First-principles data

| formula | symmetry | theory | net magnetic moment [μB per atom] |
|---|---|---|---|
| monoclinic Li2BaIrBr8 (lithium barium iridium bromide) | P2/m, no. 10 | r2SCAN+rVV10 | 0.00 |
| YGa | Cmcm | r2SCAN | 0.13 |
| Ba6Co25S27 | P-1 | r2SCAN | 0.02 |
| CrSb2F12 | P-1 | r2SCAN+U+rVV10 | 0.27 |
| tetragonal Ti3Zn5 intermetallic | I4/mmm, no. 139 | r2SCAN | 0.12 |
| LiMoSb2O8 | Cmmm | r2SCAN+U | 0.00 |
| monoclinic Tl2SrNpSe4 (thallium strontium neptunium selenide) | P2/m, no. 10 | r2SCAN+rVV10 | 0.00 |
| triclinic C12H12CuN2O8 | P-1, no. 2 | r2SCAN+rVV10 | 0.03 |
| tetragonal Ti2NbPtN (titanium niobium platinum nitride) | P4/mmm, no. 123 | r2SCAN | 0.18 |
| Ca2CuCoN2 | Pmmm | r2SCAN | 0.00 |
| PuCdBiSb | Pmmm | r2SCAN+rVV10 | 0.00 |
| Cs3Ag2HgF9 | P-3m1 | r2SCAN | 0.00 |